spin-polarised G₀W₀@r²SCAN (with r²SCAN+U's spin-orbit coupling added) predicts that FeZrSbO6 (P42nm) has a CBM exchange splitting Δex (G₀W₀/r²SCAN + SOC) of 0.00 eV, a fundamental gap from one-shot GW on top of r2SCAN with SOC included of 3.66 eV and a position of the lowest empty d state relative to the CBM from r²SCAN-based G₀W₀ with spin-orbit coupling of 0.00 eV.
spin-polarised G₀W₀@r²SCAN (with PBEsol+U's spin-orbit coupling added) predicts that 2H-CuCrO2 has a CBM exchange splitting Δex (G₀W₀/r²SCAN + SOC) of 0.00 eV, a fundamental gap from one-shot GW on top of r2SCAN with SOC included of 2.75 eV and a position of the lowest empty d state relative to the CBM from r²SCAN-based G₀W₀ with spin-orbit coupling of 0.00 eV.
spin-polarised G₀W₀@r²SCAN (with r²SCAN+U's spin-orbit coupling added) predicts that alpha-CuV2O6 (P-1) has a CBM exchange splitting Δex (G₀W₀/r²SCAN + SOC) of 0.00 eV, a fundamental gap from one-shot GW on top of r2SCAN with SOC included of 2.39 eV and a position of the lowest empty d state relative to the CBM from r²SCAN-based G₀W₀ with spin-orbit coupling of 0.00 eV.